{"formula": "dimerized Si(100) (2×1) with a monolayer of H, one on each dimer atom", "case": "surface Si atom (bonded to 3 Si, and to Hf of the adsorbate; 0.2 Å above the adsorbate-free surface's top heavy atom) beside the adsorbed product of the step Si-H* + Hf(NEt2)4 → Si-Hf(NEt2)3* + HNEt2, adsorbed at a surface density of 0.85 × 10¹⁴ per cm²", "xc": "r2SCAN+rVV10", "remark": "the product may have lower forms", "shortest Si–Si bond [angstrom]": 2.38, "Si-Si bond length (max) [angstrom]": 2.43, "Si(surface)-Hf(adsorbate) bond distance [angstrom]": 2.83}